Calculated properties

Task: estimate the HISS result for the (100) surface of Pb2SeTe in Pmn21 (11.4 Å film).
Answer: ionization potential (IP) 5.02 eV

Task: estimate the mBEEF result for the (010) face of K$_2$HSBr in #11 (7.2 Å film).
Answer: ionization potential (IP) 5.18 eV

Q: What does r2SCAN give for the (100) surface of CdHg4Se4Te in I-4m2 (4.4 Å film)?
A: The ionization potential (IP) is 5.39 eV.

Task: estimate the LDA result for the (11-20) surface of PbSn2S3 in P-3m1 (4.1 Å film).
Answer: ionization potential (IP) 5.01 eV

Task: estimate the rev-vdW-DF2 result for the (010) face of SrAgBiSe$_3$ (strontium silver bismuth selenide) in #11 (4.2 Å film).
Answer: ionization potential (IP) 5.28 eV

Q: What does HISS give for the (010) face of Pb$_3$SnSe$_2$Te$_2$ in #8 (6.6 Å film)?
A: The ionization potential (IP) is 4.83 eV.

Task: estimate the PBEsol result for the (11$\bar{2}$0) face of CsCdTlCl$_6$ (cesium cadmium thallium chloride) in #149 (10.2 Å film).
Answer: ionization potential (IP) 7.25 eV

Task: estimate the r2SCAN+D3(BJ)-ATM result for the point defect $\mathrm{Ge_{Pt}}^{0}$ in a sheet of Ge$_2$PtS$_2$Te$_2$ (35-atom cell).
Answer: ionization potential (IP) 5.94 eV

Task: estimate the HSE06 result for the (001) face of MoGe$_2$O$_6$ in #15 (10.6 Å film).
Answer: ionization potential (IP) 6.67 eV

Task: estimate the PBEsol result for the (010) surface of Pb2HgS2I2 in C2/m (4.4 Å film).
Answer: ionization potential (IP) 5.83 eV

Q: What does PBEsol give for the (10$\bar{1}$0) face of MgZn$_5$Se$_4$Te$_2$ in #157 (6.2 Å film)?
A: The ionization potential (IP) is 5.92 eV.

Q: What does HISS+SOC give for the (110) face of CdSiN$_2$ in #122 (16.9 Å film)?
A: The ionization potential (IP) is 6.64 eV.

Q: What does EV93 give for the (010) face of HgZn$_3$SSe$_3$ in #8 (8.0 Å film)?
A: The ionization potential (IP) is 5.37 eV.

Q: What does r2SCAN give for a neutral S-on-Pt antisite (next to 1 S and 5 Se) in a sheet of Pt2SSe3 (24-atom cell)?
A: The ionization potential (IP) is 5.55 eV.

Q: What does r2SCAN give for a 2D sheet of Hf$_4$ZrSe$_8$Te$_2$?
A: The ionization potential (IP) is 5.15 eV.

Task: estimate the GAM result for the (001) face of CsTl$_4$I$_5$ (cesium thallium iodide) in #71 (12.5 Å film).
Answer: ionization potential (IP) 5.09 eV

Task: estimate the HSE06 result for the (010) face of RbCl$_2$F in #8 (6.9 Å film).
Answer: ionization potential (IP) 7.13 eV

Task: estimate the r2SCAN result for a sheet of Bi2Sb2SeSTe4.
Answer: ionization potential (IP) 5.36 eV

Task: estimate the r2SCAN result for the (001) surface of Pb2STe in C2/m (14.3 Å film).
Answer: ionization potential (IP) 4.20 eV

Task: estimate the r2SCAN result for the (100) face of Ba$_2$InO$_3$Br in #129 (4.2 Å film).
Answer: ionization potential (IP) 5.43 eV

Task: estimate the HSE06 result for the (010) face of SnGe$_4$C in #8 (7.6 Å film).
Answer: ionization potential (IP) 4.76 eV

Task: estimate the r2SCAN+D3(BJ) result for a 2D sheet of NbS$_2$F$_2$ in #2 (1 layer).
Answer: ionization potential (IP) 5.72 eV

Task: estimate the PBEsol result for the (010) face of In$_4$PAs$_3$ in #8 (8.5 Å film).
Answer: ionization potential (IP) 5.00 eV

Q: What does r2SCAN give for the (100) surface of MgZn3O4 in I4/mmm (10.6 Å film)?
A: The ionization potential (IP) is 4.93 eV.

Q: What does PBEsol give for the (010) face of perovskite BiInO$_3$ in #33 (8.4 Å film)?
A: The ionization potential (IP) is 5.76 eV.

Task: estimate the HISS result for a 2D sheet of W$_3$Mo$_2$S$_5$Se$_5$ in #8 (2 layers) (remark: doubtful).
Answer: ionization potential (IP) 5.64 eV

Q: What does PBEsol give for the (11$\bar{2}$0) face of Mg$_2$Cd$_3$S$_4$Te in #160 (6.3 Å film)?
A: The ionization potential (IP) is 5.74 eV.

Task: estimate the WC result for the (100) surface of Cs2AuH5 in I4mm (12.4 Å film).
Answer: ionization potential (IP) 3.13 eV

Q: What does r2SCAN give for the (11-20) surface of MgHg3SeTe3 in R3m (11.3 Å film)?
A: The ionization potential (IP) is 5.37 eV.

Q: What does PBEsol+D3(BJ) give for the (100) surface of Cd3Zn2Se2Te3 in Imm2 (8.7 Å film)?
A: The ionization potential (IP) is 5.27 eV.

Task: estimate the r2SCAN+D3(BJ)-ATM result for the (110) surface of Bi2Si2O7 in C2/m (16.7 Å film).
Answer: ionization potential (IP) 6.33 eV

Task: estimate the r2SCAN result for the (001) face of Ra$_2$GeO$_4$ in #139 (20.0 Å film).
Answer: ionization potential (IP) 2.81 eV